DFT results

Q: What does PBEsol+DMFT at 600 K give for MnCoSe2 (space group P-4m2, tetragonal) (double counting: following, kelvin: 600)?
A: The share of the density of states projected onto magnetic ions at the poorer edge of that gap is 46 %.

Task: estimate the PBEsol+DMFT at 600 K result for Na2RuO4 (space group Fd-3m) (double counting: following, kelvin: 600).
Answer: share of the density of states projected onto magnetic ions at the poorer edge of that gap 46 %

Q: What does PBEsol+DMFT at 600 K give for CrCd2O4 (space group Fd-3m, cubic) (double counting: following, kelvin: 600)?
A: The share of the density of states projected onto magnetic ions at the poorer edge of that gap is 67 %.

Task: estimate the PBEsol+DMFT at 600 K result for double perovskite TiCoPr2O6 (remark: 4f levels left out).
Answer: share of the density of states projected onto magnetic ions at the poorer edge of that gap 1 %

Task: estimate the PBEsol+DMFT at 600 K result for Ca3Cu2O4Br2 (space group I4/mmm) (double counting: following, kelvin: 600).
Answer: share of the density of states projected onto magnetic ions at the poorer edge of that gap 60 %

Q: What does PBEsol+DMFT at 600 K give for FeCdCs2O4 (space group I-4, tetragonal) (double counting: following, kelvin: 600)?
A: The share of the density of states projected onto magnetic ions at the poorer edge of that gap is 41 %.

Task: estimate the PBEsol+DMFT at 600 K result for Ba2La2Mn4O11 (space group I4/mmm) (double counting: following, kelvin: 600).
Answer: share of the density of states projected onto magnetic ions at the poorer edge of that gap 65 %

Task: estimate the PBEsol+DMFT at 600 K result for Ga4MnZnSe8 (space group P-4, tetragonal).
Answer: share of the density of states projected onto magnetic ions at the poorer edge of that gap 0.0 %